Calculations on C6H14I4N2O2Zn [P-1] with r2SCAN+rVV10 yield a mean Bader atomic volume of nitrogen of 12.6 Å^3, a mean Bader atomic volume of hydrogen of 3.8 Å^3, a mean Bader atomic volume of zinc of 15.3 Å^3, a mean Bader atomic volume of carbon of 10.9 Å^3, a mean Bader atomic volume of oxygen of 20.0 Å^3 and a mean Bader atomic volume of iodine of 50.8 Å^3.

With r²SCAN, we obtain for trigonal AlSb2O6 [P321, trigonal] a mean Bader atomic volume of aluminum of 3.2 Å^3, a mean Bader atomic volume of antimony of 10.6 Å^3 and a mean Bader atomic volume of oxygen of 12.6 Å^3.

Calculations on monoclinic CdAl2TeO6 [C2/c, monoclinic] with r²SCAN yield a mean Bader atomic volume of cadmium of 14.1 Å^3, a mean Bader atomic volume of aluminum of 3.6 Å^3, a mean Bader atomic volume of tellurium of 15.5 Å^3 and a mean Bader atomic volume of oxygen of 15.0 Å^3.

Calculations on triclinic C36H30As2N2O4Pd [P-1, triclinic] with r2SCAN+rVV10 yield a mean Bader atomic volume of nitrogen of 7.2 Å^3, a mean Bader atomic volume of hydrogen of 6.5 Å^3, a mean Bader atomic volume of palladium of 23.0 Å^3, a mean Bader atomic volume of carbon of 11.6 Å^3, a mean Bader atomic volume of arsenic of 15.7 Å^3 and a mean Bader atomic volume of oxygen of 17.6 Å^3.

Calculations on tetragonal Zr5Mn4Rh [P4/mmm, tetragonal] with r²SCAN yield a mean Bader atomic volume of zirconium of 16.7 Å^3, a mean Bader atomic volume of manganese of 20.2 Å^3 and a mean Bader atomic volume of rhodium of 22.1 Å^3.

Calculations on rhombohedral RbLiB2Br8 [R-3, rhombohedral] with r2SCAN+rVV10 yield a mean Bader atomic volume of rubidium of 28.0 Å^3, a mean Bader atomic volume of lithium of 4.1 Å^3, a mean Bader atomic volume of boron of 4.5 Å^3 and a mean Bader atomic volume of bromine of 34.6 Å^3.

With r²SCAN, we obtain for triclinic RaHgAs2O7 [P-1, triclinic] a mean Bader atomic volume of radium of 27.8 Å^3, a mean Bader atomic volume of mercury of 19.1 Å^3, a mean Bader atomic volume of arsenic of 7.9 Å^3 and a mean Bader atomic volume of oxygen of 15.7 Å^3.

Calculations on tetragonal Lu3Ru2Hg [P4/mmm, tetragonal] with r²SCAN yield a mean Bader atomic volume of lutetium of 14.6 Å^3, a mean Bader atomic volume of ruthenium of 24.1 Å^3 and a mean Bader atomic volume of mercury of 28.2 Å^3.

Calculations on Ta3RuPt2 [Pmma] with r²SCAN yield a mean Bader atomic volume of tantalum of 13.6 Å^3, a mean Bader atomic volume of ruthenium of 17.1 Å^3 and a mean Bader atomic volume of platinum of 19.2 Å^3.

Calculations on monoclinic Sr3Rh3P [C2/m, monoclinic] with r²SCAN yield a mean Bader atomic volume of strontium of 21.0 Å^3, a mean Bader atomic volume of rhodium of 29.4 Å^3 and a mean Bader atomic volume of phosphorus of 19.7 Å^3.

Calculations on cubic Ba2PaIrO6 [Fm-3m, cubic] with r²SCAN yield a mean Bader atomic volume of barium of 22.6 Å^3, a mean Bader atomic volume of protactinium of 14.9 Å^3, a mean Bader atomic volume of iridium of 13.0 Å^3 and a mean Bader atomic volume of oxygen of 12.8 Å^3.

With r2SCAN+rVV10, we obtain for C10H9ClO2 [P-1] a mean Bader atomic volume of carbon of 9.9 Å^3, a mean Bader atomic volume of hydrogen of 5.6 Å^3, a mean Bader atomic volume of oxygen of 16.3 Å^3 and a mean Bader atomic volume of chlorine of 31.3 Å^3.